formula  space group  case  method  remark  result
orthorhombic Ti3GeO8  C222  hydrogen interstitial  r²SCAN with HSE06 band edges  further charges may be stable  unpaired electrons (charge +1) 0.00; unpaired electrons (charge 0) 1
cubic HfOS  P213  sulfur-on-oxygen antisite defect  r²SCAN with HSE06 band edges  further charges may be stable  unpaired electrons (charge +4) 0.00; unpaired electrons (charge +2) 0.00; unpaired electrons (charge +1) 1; unpaired electrons (charge 0) 0.00
(11-1) monoclinic USb2O6 surface  C2/m  outermost layer 2 O, subsurface O, from the bulk band edges  r²SCAN+rVV10  -  ionization energy 6.28 eV
La2Fe2O3S2  I4/mmm  neutral O vacancy, site 2a at 0 0 0, O-rich  DFT (r2SCAN)  -  formation energy 4.22 eV
(101) tetragonal Fe6GaSi surface  P4/mmm  outermost layer half a plane of Fe, subsurface 2 Fe, 2 Fe and GaSi and, on the other side, outermost layer half a plane of Fe, subsurface GaSi, 2 Fe and 2 Fe  DFT (r2SCAN)  -  mean surface energy 2.29 J/m²; mean tensile surface stress averaged over directions 2.1 N/m
(110) orthorhombic NbNiB surface  Cmcm  outermost layer Nb, subsurface Ni  DFT (r2SCAN)  -  tensile surface stress averaged over directions 1.5 N/m
beta-Si3N4  -  complex formed by the hydrogen interstitial and the hydrogen interstitial  PBE0  -  binding energy (positive if they attract) (H_i(+1) + H_i(+1) → H_i–H_i(+2)) -0.84 eV; binding energy (positive if they attract) (H_i(-1) + H_i(+1) → H_i–H_i(0)) 3.05 eV; binding energy (positive if they attract) (H_i(-1) + H_i(-1) → H_i–H_i(-2)) -0.37 eV
monoclinic MgGeN2  Cm  lithium-for-magnesium substitution, site 2a: 0.25 0 0.75  r²SCAN with HSE06 band edges  further charges may be stable  emission width at 300 K (electron capture at charge 0) 0.50 eV